Computed values

[DFT (PBEsol)] amorphous SiO2 with 4.1 OH/nm², band of the bend of OH bonded to Si (mixed with the Si-O stretch of OH bonded to Si; one mode per cell) at the reacting site before the step O-H* + O-Hf(NEtMe)3* → (O)2Hf(NEtMe)2* + HNEtMe (earlier: Hf(NEtMe)4 binds at O-H and loses NEtMe as HNEtMe), cell covering 1.5 square nanometres (remark: not checked against measurements; one small patch, and a learned potential made the glass): infrared intensity I_⊥ (per cell, field perpendicular to the surface plane) = 1.6 km/mol
[r²SCAN+rVV10] hydroxylated (-111) surface of monoclinic HfO2 with 2.3 terminal OH/nm² and 2.3 bridging OH/nm², band of the skeletal bend at Mo bonded to Cl and four O (mixed with the skeletal bend at Hf bonded to seven O; one mode per cell) at the reacting site before the step O-H* + O-MoO2Cl* → (O)2MoO2* + HCl (earlier: MoO2Cl2 binds at O-H and loses Cl as HCl), cell covering 1.3 square nanometres (remark: not checked against measurements; other bonds also changed, which the equation doesn't show; less sure, as it couples to atoms that were held): infrared intensity I_⊥ (per cell, field perpendicular to the surface plane) = 0.0 km/mol
[rev-vdW-DF2] bare Rh(111), band of the N-H stretch of NH bonded to N and two Rh (one mode per cell) at the reacting site after the step N2H4 → NHNH2* + H* (N2H4 dissociates at a bond to H), 1.0 nm² cell (remark: not checked against measurements; the product may have lower forms): infrared intensity I_⊥ (per cell, field perpendicular to the surface plane) = 3.3 km/mol
[r²SCAN+rVV10] clean Mo(110), band of the antisymmetric C-H stretch of CH3 bonded to Mo and Si (2 modes per cell) at the reacting site after the step SiHMe3 → SiMe3* + H*, cell covering 1.1 square nanometres (remark: not checked against measurements; the product may have lower forms): infrared intensity I_⊥ (per cell, field perpendicular to the surface plane) = 0.0 km/mol